Crystal, Space group, System, Method, Remark, Result, measured
Pd2 Se3, R-3m, -, r2SCAN+rVV10, -, heat of formation -0.3 eV per atom, -
Ti2Ga2Al, P4/m, (100) surface, DFT (r2SCAN), -, specific surface energy 1.7 J/m2, -
Au2 Bi1 Cd1, P-6m2, -, DFT (r2SCAN), -, heat of formation -0.1 eV per atom, -
Ba16Hf7MoO32, P4/mmm, -, PBE0, the magnetic order is undecided, magnetization M 0.0 μB per atom, -
Hf3Tc2In, P4/mmm, -, DFT (r2SCAN), -, magnetization M 0.0 μB per atom, -
Bi3 O12 Sb1 W2, P1, -, r2SCAN+rVV10, -, "energy of the next band above the CBM at the same k-point, relative to the CBM 1.00 eV; smallest energy separation to the next band among states near the valence band maximum 0.59 eV; minimum eigenvalue of the hole effective-mass tensor 1.70 mₑ; largest principal effective mass of holes 17.63 mₑ; abs(Ev↑ − Ev↓) 0.00 eV; VB1–VB2 splitting at the VBM 0.66 eV", -
Hg3 S2 Te1, Cc, -, hybrid DFT (HSE06), -, calculated Eg (direct) 0.12 eV, -
Bi16 La16 O47 Se1, P1, -, B3LYP, -, mean atomic volume 21 Å3/atom, -
In1 La1 Pd1, P-62m, -, DFT (r2SCAN), -, shear modulus G 23 GPa; elastic modulus (E) 63 GPa, -
Ag2 Cd1 Ge1 Se3 Te1 (010), P1, -, r2SCAN+rVV10, -, specific surface energy 0.4 J/m2, -
orthorhombic perovskite calcium hafnate, -, -, r2SCAN+rVV10, -, heat of formation -3.7 eV per atom, formation enthalpy -433 kcal/mol (298 K)
Gd1 Mo1 O5, P2_1/c, -, DFT (r2SCAN), -, shear modulus G 29 GPa; elastic modulus (E) 77 GPa, -